DFT results

Formula & Symmetry & Functional & Softest optical mode frequency at q = 0 (negative if unstable) [cm^-1] & Average κL at 300 K [W/m·K] & 300 K lattice thermal conductivity (LTC) transverse to the c axis [W/m·K] & Mean phonon thermal conductivity κph at 300 K, excluding phonon-isotope scattering [W/m·K] \\
\hline
Cd2Hg3Zn3S8 & P3m1 & GGA-PBEsol & 18.27 & 1.714 & 2.065 & 1.746 \\